Computed values

Compound	Case	Method	Remark	Ground-state Bader charge of As [e]	As Bader charge (core-hole state, incl. hole charge) [e]
clean (110)-oriented In0.5Ga0.5As surface	surface As atom (bonded to 2 Ga and In, and to O of the adsorbate; 0.6 Å below the adsorbate-free surface's top heavy atom) beside intact adsorbed O3, adsorbed at an areal density of 0.69/nm²	r²SCAN on r²SCAN+rVV10 geometries	the alloy is an ordered stand-in; at best metastable, as a reacted form is lower	0.01	-0.09